[LAK on r2SCAN geometries] P6_3mc GaN with a substitutional Zr_Ga concentration of 6.1×10²⁰ cm⁻³ (1.39% of Ga sites), periodic charge-neutral doping, pristine r2SCAN lattice constants, SOC not included (remark: not checked against measurements): ⟨E⟩ − E_VBM of the lowest Zr d conduction-band level = 4.17 eV, minimum energy of the lowest Zr d level in the CB, measured from the valence band maximum = 4.13 eV, top of the lowest Zr d-state band in the conduction band, VBM-referenced = 4.21 eV, electron filling of the lowest Zr d-derived level in the conduction band = 0.0 %, share on Zr of the lowest Zr d level in the conduction band = 62 %
[DFT-r2SCAN] zirconium-doped rutile GeO2 (P42/mnm), 2.08% Ge-site substitution, 7.5×10²⁰ cm⁻³, periodic charge-neutral doping, pristine r2SCAN lattice constants, SOC not included (remark: not checked against measurements): ⟨E⟩ − E_VBM of the lowest Zr d conduction-band level = 4.33 eV, minimum energy of the lowest Zr d level in the CB, measured from the valence band maximum = 4.24 eV, top of the lowest Zr d-state band in the conduction band, VBM-referenced = 4.37 eV, electron filling of the lowest Zr d-derived level in the conduction band = 0.0 %, share on Zr of the lowest Zr d level in the conduction band = 63 %